Computed values

transition-state theory on optB88-vdW//r²SCAN+rVV10 (no better than guessing on published processes) predicts that the initial uptake of MoOCl4 after the inhibitor butylphosphonic acid (100 Pa; a layer with a one-molecule gap in each cell wherever it stays) on clean Mo(110) compared with amorphous SiO2 with an OH density of 4.1 nm⁻² (precursor pressure of 10 Pa) (remark: r2SCAN+rVV10 missed its lab check on sticking probabilities; first steps on ideal surfaces, not a film's selectivity; one patch of a glass that a learned potential made; the limits are for a further step that takes 1 s or no time; the slab has a lower form; this approach missed its lab check on selectivity; uptake on SiO2 is rough) has a lower limit of log_10[R_uptake(Mo(110))/R_uptake(SiO2)] at 250 °C of 0.0 and an upper limit of log10(R_Mo(110)/R_SiO2) for uptake at 250 °C of 6.3.